DFT results

According to PBE+D3, α-Al2S3 has a computed max. energy gap near EF of 3.073 eV and a computed energy separation between the highest filled and lowest empty states of 3.073 eV. As measured, Al2S3 (P61) has a band gap of 4.1 eV (α, 300 K).

At the DFT (PBE) level, the rock salt ZrN (001) surface (slab thickness = 9.2 Å) shows a WF of 2.2 eV. When ZrN (Fm-3m) is measured, the work function is 3.9 eV.

According to PBE+D3(BJ), the (11-20) surface of Si2CGe [R3m] (5.0 Å film) (remark: doubtful) has an electronic DOS in a window of about ±0.2 eV centered on the Fermi energy of 0.313 states/eV per atom.

At the DFT (PBEsol) level, Mo substituting for W in HfWO4 [Cmmm] (1 in 4) shows an electronic DOS in a window of about ±0.4 eV centered on the Fermi energy of 0.491 states/eV per atom, a near-EF spin polarization of -15.32 % and a maximum local spin moment of 2.027 μB.

At the DFT (PBE) level, the SnP (100) surface [#107] (slab thickness = 5.8 Å) (remark: doubtful) shows an electronic DOS in a window of about ±0.2 eV centered on the Fermi energy of 0.715 states/eV per atom.

According to MEAM (force field), the L12 PtCo3 (111) surface (slab thickness = 4.2 Å) has a specific surface energy of 1.9 J m⁻².

According to DFT-LDA, a two-dimensional (2D) nanosheet of 1T-SnSe2 (3L) has a conduction band minimum below the vacuum level of 5.5 eV. As measured, SnSe2 (P-3m1) has an electron affinity of 5.18 eV (n-type).

At the DFT (PBEsol) level, a neutral hafnium antisite on the lead site (Hf(Pb)) (site 1 of 2) in ZrHfPb2O6 [#160] (30-atom cell, μi = μi(pure element)) (remark: doubtful) shows a formation enthalpy of 0.6 eV.